Simulation summary

Formula, Symmetry, System, Method, Remark, Result
amorphous SiO2 with 4.1 OH/nm², -, "NH3 adsorbed on a full inhibitor layer of acetic acid (bound by AcOH + OH* → C2H3O2* + H2O; 3.4 per nm²), surface cell area 1.45 nm², p = 10 Pa", transition-state theory on optB88-vdW//r2SCAN+rVV10, r2SCAN+rVV10 missed its lab check on layers' densities and losses; one patch of a glass that a learned potential made; the slab has a lower form, "log10 θeq of the intact molecule at 250 °C, neglecting reactions -6.1"
ZrO2, P4_2/nmc, rhenium at the zirconium position (ReZr), HSE, "spin-orbit coupling matters here, and is left out; less sure for a partly filled d or f shell; the host's gap may be too narrow", (+3/+2) thermodynamic transition level above the valence band edge 2.26 eV; (+3/+2) thermodynamic transition level below the conduction band edge 3.47 eV; (+2/+1) thermodynamic transition level above the valence band edge 2.83 eV; (+2/+1) thermodynamic transition level below the conduction band edge 2.91 eV; (+1/0) thermodynamic transition level above the valence band edge 3.89 eV; donor ionization energy (+1/0) 1.85 eV
cyclo[CCCCHCHCH]* → CCHCHCHCC* on Al-terminated RuAl(100), -, -, harmonic transition-state theory on RPBE//rev-vdW-DF2, "only an estimate, as no saddle converged", decadic logarithm of the forward rate coefficient in s⁻¹ at 200 °C -11.8; decadic logarithm of the forward rate coefficient in s⁻¹ at 300 °C -7.4; decadic logarithm of the forward rate coefficient in s⁻¹ at 400 °C -4.4; log10 of the reverse rate coefficient in s⁻¹ at 300 °C 7.3
gas-phase reaction TiCl(OH)3 → Ti(OH)3 + Cl, -, -, a collision-limit estimate on ωB97M(2)//PBE0-D3(BJ), not checked against measurements, log10 of the upper-bound first-order rate constant (s⁻¹) in the high-pressure limit at 200 °C -28.0; log10 of the upper-bound first-order rate constant (s⁻¹) in the high-pressure limit at 300 °C -20.2; log10 of the upper-bound first-order rate constant (s⁻¹) in the high-pressure limit at 400 °C -14.7
MoO2Br2(ads) → MoOBr2(ads) + O(ads) on Si-terminated Mo3Si(110), -, -, r2SCAN+rVV10//rev-vdW-DF2, this method puts whole depositions too far uphill, energy of reaction with all species adsorbed separately 0.15 eV
"tungsten (110) surface, bare before adsorption, with 1.2 × 10¹⁴ Cl atoms/cm² adsorbed", -, in-plane supercell area: 0.85 nm2, r2SCAN+rVV10, this method missed its lab check on level shifts, surface work function 4.76 eV; change in surface work function compared with the surface before modification -0.18 eV
"HfO2:Si (polar orthorhombic, Pca2_1) with Si on 6.25% of cation sites and 1.56% of O sites vacant, the vacancies uncompensated", -, "zero pressure, single Hf30Si2O63 SQS realization, uniform (no nucleation or domain walls) switching via Pbcm with through-plane O displacement past the cations", LDA, the same calculation in r2SCAN+rVV10 missed its lab check; real films switch at far lower fields, "forward-switching intrinsic Ec, from the steepest gradient of the energy–polarization path 23.5 MV/cm; intrinsic coercive field from the maximum slope of the switching path, backward 18.7 MV/cm"
"HfO2 in the polar orthorhombic Pca2_1 structure with La replacing 6.25% and Y replacing 6.25% of the cations, charge-balanced by vacancies on 3.12% of the O sites", -, "at zero stress, single quasirandom Hf28La2Y2O62 supercell without domain walls, tensor axes: 1 long axis, 3 along P (P = 0 in fluorite)", r2SCAN+rVV10, -, clamped-ion piezoelectric constant e33 0.48 C/m2; e33^int -1.47 C/m2; clamped-ion elastic stiffness C33 434 GPa